Computed values

compound, space group, method, ΔH_f [eV/atom]
SnAs, "C2/m, monoclinic", r²SCAN+rVV10, -0.08
Nd3CuO, "Cmcm, orthorhombic", DFT-r2SCAN, -1.26